Calculated properties

Task: estimate the DFT (LDA) result for Mn3Si2 in R-3m.
Answer: N(E) within ~0.4 eV of E_F 1.175 states/eV per atom, spin polarization P close to the Fermi level 34.17 % and largest single-site spin moment (m_max) 1.368 μB

Task: estimate the OFR2 result for a neutral Al-on-Ir antisite (site 3 of 3) in La2Ir4AlSn3 in P-4m2 (30-atom cell).
Answer: N(E) within ~0.4 eV of E_F 0.529 states/eV per atom

Q: What does BEEF-vdW give for ZrNbSn2Te8 in Pm?
A: The N(E) within ~0.4 eV of E_F is 0.494 states/eV per atom.

Q: What does DFT-HSE06 give for B on the C site (B_{C}) in CaFeCoC2 in I-4m2 (10% B)?
A: The N(E) within ~0.4 eV of E_F is 0.211 states/eV per atom.